Computed values

rVV10 gives P substituting for Se (site 2 of 6) in HfZr3Se6Te2 (P3m1) (1 in 18) an energy of substitution of 1.2 eV. r²SCAN+rVV10 gives Ga substituting for Fe in MnFe2Ni2 (R-3m) (1 in 14) (remark: doubtful: it includes the strain energy of another functional's geometry) an energy of substitution of -0.6 eV. HSE gives a N atom occupying a B lattice site in W₂B (ditungsten boride) (I4/mcm) (substitution level 1/8) (remark: doubtful: it includes the strain energy of another functional's geometry) an energy of substitution of 3.4 eV. HSE predicts that an I atom occupying a Se lattice site in Ba₄BiSe₂ (I4₁/amd) (substitution level 1/8) has an energy of substitution of 1.5 eV. PET-MAD-S 1.6 (machine-learned potential) predicts that a Hg atom occupying an Al lattice site (11-fold site) in δ-Al₃Ni₂ (substitution level 1/18) has an energy of substitution of 1.7 eV. PET-OMat-S (machine-learned potential) predicts that La substituting for Ca in Ca2Zn7Al (P-4m2) (1 in 8) has an energy of substitution of -0.7 eV. LDA gives a Ga atom occupying a B lattice site (9-fold site) in V₂MoB₄ (Immm) (substitution level 1/20) (remark: doubtful: it includes the strain energy of another functional's geometry) an energy of substitution of 3.2 eV. r²SCAN gives an Y atom occupying a Ba lattice site (4-fold site) in ordered Ba₂.₅Sr₀.₅Mg₂ (P4/mmm) (substitution level 1/20) an energy of substitution of 0.6 eV.